The reaction Ru(tmm)(CO)3 → Ru(tmm)(CO)2* + CO (Ru(tmm)(CO)3 = tricarbonyl(trimethylenemethane)ruthenium) at a full inhibitor layer of bis(dimethylamino)dimethylsilane (bound by SiMe2(NMe2)2 + H* → SiC4H12N* + C2H7N; 1.9 per nm²), less one molecule per cell, on disordered RuO2 layer on Ru(0001), with 3.8 OH per nm² (a model of ruthenium's native oxide) (1.57 nm² cell) was studied in r²SCAN+rVV10 (remark: not checked against measurements; one patch of a glass that a learned potential made), where its energy of the adsorbed products relative to the separated reactants equals -0.06 eV and its ΔE_r for non-interacting reactants going to non-interacting products equals 0.26 eV.
An O atom (in C9H24HfN3O3; bonded to O and C; accepting 2 H bonds from O) of the adsorbed product of the step O-Hf(NEtMe)3* + O3 → O-Hf(NEtMe)2(NMeCHMe-OOOH)* (earlier: Hf(NEtMe)4 binds at O-H and loses NEtMe as HNEtMe) on silanol-terminated SiO2 (α-cristobalite, (101) face) with 4.9 single ≡Si–OH sites per nm² (adsorbed at a surface density of 0.61 × 10¹⁴ per cm²) was studied in HSE06 ΔSCF on r²SCAN+rVV10 geometries (remark: not checked against measurements; the product may have lower forms; less sure, as electrons probably drifted into a level that the hole pulls down), where its chemical shift ΔE_b of the oxygen 1s binding energy relative to oxygen bonded to oxygen in O3 vapour equals -3.24 eV.
Within rev-vdW-DF2, an ordered monolayer of the phosphonic acid C10H6F17O3P (R-PO(OH)2 → RPO3H* + H*, R = 1H,1H,2H,2H-perfluorodecyl, H* on a surface anion) on clean (111) facet of Cu2O (coverage 1.61 molecules nm⁻², 1 per surface cell) (remark: this kind of calculation missed its lab check; such tilts were far too large; a non-stoichiometric surface may be more stable; protons moved, so the layer isn't quite the equation's product; includes a rearrangement of the surface) is found to have a chain tilt angle from the surface normal of 71 degrees.
Within HSE06-D3//r²SCAN+rVV10, EtSH adsorbed on Si(100)-(2×1), with one NH2 and one H on each dimer, and every NH2 on the same side of the row (non-dissociative adsorption, θ = 0.85 nm⁻²) (remark: not checked against measurements) is found to have a ΔE_ads (negative means binding) of -0.46 eV.
Within ωB97X-D3(BJ), the product complex of the gas-phase protolysis Ru(EtCp)(dmpd) + CH3OH → Ru(CH3O)(dmpd) + EtCpH (singlet; EtCpH: 1-ethylcyclopentadiene, dmpd: 2,4-dimethylpentadienyl) is found to have a ΔS(298 K, 1 bar) relative to separated reactants of -183.5 J/(mol K) and a sum of Hirshfeld charges on the atoms of the first reactant of 0.29 e.
Within r²SCAN+rVV10, wurtzite GaN with Zn on 8.33% of the cation sites and Zr on 8.33% of the cation sites ((0001) film at 0% biaxial strain, one quasi-random Ga40Zn4Zr4N48 cell) is found to have an average effective coordination number of N of 3.9 and a mean N bond length of 1.963 Å.
The intrinsic stacking fault (ISF) on (111) in CdTe (F-43m) was studied in r2SCAN, where its expansion normal to the fault plane equals 0.021 Å and its electron potential energy discontinuity at the fault, positive if higher on the cation-face side equals 0.015 eV.
Si-terminated IrSi(011) with one Si atom in the surface plane replaced by Ti (lattice constants ordered b < a < c) was studied in rev-vdW-DF2 (remark: this method missed its lab check on pure metals; reference state: a whole plane shifted sideways, so it may depend on the slab's size), where its segregation energy ΔE_seg referenced to a like site 4.5 Å beneath the surface (negative values favour this site) equals 0.02 eV.
Complex of one Ta atom on an Si site and one Si vacancy in TaSi2 (P6222) was studied in RPBE (remark: the same calculation in r2SCAN missed its lab check on diffusion in compounds), where its migration barrier perpendicular to the c axis equals 2.24 eV, its activation energy for diffusion in the basal plane (formation + migration), stoichiometric crystal at 300 °C equals 5.80 eV, its migration energy along the c axis equals 1.58 eV and its c-axis diffusion activation energy Q, E_f + E_m, stoichiometric composition at 300 °C equals 5.14 eV.
the gas-phase oxygen transfer MoOCl4 + CO → MoCl4 + CO2 was studied in r²SCAN-D4//ωB97X-D3(BJ) (remark: the same calculation in ωB97M-V missed its lab check on transition metals' reaction enthalpies), where its enthalpy of reaction at 298 K equals -81.1 kJ mol⁻¹.
Within HSE06 on r²SCAN geometries, an O atom (bonded to 1 In, 1 Ga and 1 Zn at 1.81 to 2.06 Å) in reduced-density amorphous InGaZnO4 (ρ = 5.24 g cm⁻³) (no defects, quench #6) (remark: such values missed their lab check; a learned potential made the glass) is found to have a ¹⁷O quadrupole coupling constant (C_Q) of 4.67 MHz.
Within r²SCAN molecular dynamics, one impact of a neutral 8 eV He atom on bare W(100) surface (normally incident, aimed 0.81 Å from a top-layer W atom and 1.67 Å from one 1.5 Å deep, substrate temperature 0 K, depths relative to the highest substrate atom, negative above it) (remark: one trajectory, not a mean) is found to have a total kinetic energy of the slab atoms after 92.1 fs of 0.12 eV.
the sublimation Ta2I10(s) → Ta2I10(g) (molecular crystal, space group P-1, 1 formula unit per primitive cell, hypothetical packing copied from the Nb analogue) was studied in r²SCAN-D4//rev-vdW-DF2 (remark: the same calculation in rev-vdW-DF2 missed its lab check on differences between like compounds), where its electronic energy change on sublimation (no vibrational terms) equals 150.4 kJ mol⁻¹, its ΔH_sub(298 K) equals 145.4 kJ mol⁻¹ and its D4 London dispersion contribution to the sublimation energy (no vibrations) equals 96.6 kJ mol⁻¹.
Within CCSD(T) with measured sublimation enthalpies, the reaction Ru(EtCp)2(g) + 2 CH3OH(g) + 15 O2(g) → Ru(s) + 16 CO2(g) + 13 H2(g) is found to have a Δ_rH(298 K) of -62.29 eV.
An O atom (bonded to 4 Zn; 3.57 Å from the defect) (the lower in shift of 2 such) at an O vacancy holding one H (charge -1; as H on metal; the missing O was bonded to 4 Zn; nearest metals Zn at 1.4 Å, Zn at 1.6 Å, Zn at 1.8 Å, Zn at 2.2 Å and Zn at 3.6 Å) in amorphous Ga-Zn-O with Ga:Zn = 1:5 was studied in r2SCAN (remark: not checked against measurements; a learned potential made the glass; metals trap two of the electrons, and in HSE06 such forms are almost never as stable as charge +1; without the cell's charged background, about 0.2 eV higher per unit of positive charge; with the core hole its sign may differ), where its initial-state ΔBE(O 1s) vs. the O mean in the defect-free film equals 0.03 eV and its initial-state contribution to the O 1s binding energy shift, referenced to the same atom with no defect present equals 0.02 eV.
RuF5 adsorbed on CsCl-type RuSi(110) with Ru/Si termination was studied in r²SCAN+rVV10//rev-vdW-DF2 (remark: the same calculation in rev-vdW-DF2 missed its lab check; some starts fell apart, so it may be short-lived), where its binding energy to the surface (negative if bound) equals -4.54 eV and its formation energy, ΔE_form, using solid Ru, HF gas and H2 gas as references equals -0.49 eV.
Within HSE06, an In atom (bonded to 3 As at 2.57 to 2.58 Å; 3.1 Å from the defect's centre; 3.7 Å into the In0.5Ga0.5As from the interface) at an As vacancy (charge +1; 1.9 Å into the In0.5Ga0.5As from the interface) in a stack of Al2O3 film on a cation-terminated (001) In0.5Ga0.5As substrate (remark: one small model of the interface; the alloy is an ordered stand-in) is found to have a ground-state IAO charge of In of 0.37 e.
The reaction Si-H + H2 → Si-H + H2 of one molecule with one Si-H bond in amorphous Si40C44H60 (SiC:H, [H] = 42 at.%) (at one 1.49 Å Si–H bond selected for a low transition-state energy, attacked Si coordinated by 1 H and 3 C, leaving H by 1 Si) was studied in PBE0-D3(BJ) on r²SCAN+rVV10 geometries (remark: the same calculation in r2SCAN+rVV10 missed its lab check on reaction energies; the glass is a bond-switching model; an exchange, so it measures only a rearrangement of the glass), where its energy of reaction (referenced to the free gas and pristine glass, with the byproduct desorbed to the gas phase, negative when favorable) equals 0.00 eV.
Within DD-PBE0, V_O defect in amorphous In-Ga-Zn oxide, In/Ga/Zn = 2/1/3 (remark: a learned potential made the glass; not checked against measurements; leaves out sites that trap nothing; some of its traps are shallow in r2SCAN, and may ionise in a larger cell) is found to have a standard deviation among sites of the thermodynamic charge transition level (+2/0) of 0.37 eV, a standard deviation among sites of the charge-state transition level (+2/0), after any energetically downhill hop in either charge state of 0.30 eV and a site-to-site spread (SD) of the +2/0 CTL, both charge states held at one site of 0.30 eV.
Within r²SCAN on HSE06 geometries, a gallium-for-indium substitution in bixbyite In2O3 (Ia-3) (charge +1, spin 1/2, on the In site with 6 O at a mean 2.18 Å, about C1 symmetry, nucleus: O with 4 In at 2.12 to 2.32 Å, 2.69 Å from the atom with the most spin) is found to have a ¹⁷O C_Q of -2.50 MHz and a net spin within the atom's Voronoi cell of 0.161 electrons.
Ru substituting for Al at the Σ3 (111)[1-10] symmetric tilt grain boundary in RuAl with the CsCl structure (antisite atoms at a planar density of 1 per 0.62 nm²) was studied in PBEsol (remark: not checked against measurements), where its lowest segregation energy, referenced to a substitutional site in bulk RuAl (negative values favour segregation) equals -0.65 eV.
Within r²SCAN+rVV10, Ta2 cluster on Cu(100) (most stable flat-lying geometry) is found to have a minimum intra-cluster Ta-Ta bond length of 2.33 Å, a shortest adsorbate–Cu(surface) distance of 2.55 Å, a total Bader charge of the cluster of 0.95 e, a Hirshfeld-partitioned net spin moment on the supported cluster of 0.0 μB and an E_adh, frozen free-cluster reference (positive = bound) of 7.47 eV.
Within harmonic transition-state theory on optB88-vdW//rev-vdW-DF2, HF(a) + O(a) → OH(a) + F(a) on Mo(111) (remark: the same calculation in rev-vdW-DF2 missed its lab check on barriers; a lower minimum than the products' lies just after the saddle) is found to have a 300 °C reverse rate constant per site at unit coverages, log10(k/s⁻¹) of 2.9.
single Pt atom on suspended single-layer GaSe with one V_Se in the top face was studied in HSE06+rVV10 on r²SCAN+rVV10 geometries (remark: the same calculation in r2SCAN+rVV10 missed its lab check), where its binding energy at the global-minimum site with respect to the free atom, positive if bound equals 7.31 eV.